First-principles data

Within PBEsol on HSE06 geometries, Ta at an interstitial site (Ta_i) in monoclinic HfO2 (charge 0, spin 1/2, about C1 symmetry, nucleus: Ta with 6 O at 2.07 to 2.35 Å and 3 Hf at 2.60 to 2.83 Å, part of the defect and with the most spin) (remark: transition-metal guests' couplings missed their lab check; much of the isotropic part may be the PAW potential's error; the PAW potential made test molecules' isotropic parts too large; the orbital term is left out, and may be large; the isotropic part lacks core polarization) is found to have an isotropic hyperfine interaction parameter for tantalum-181 of 166 MHz.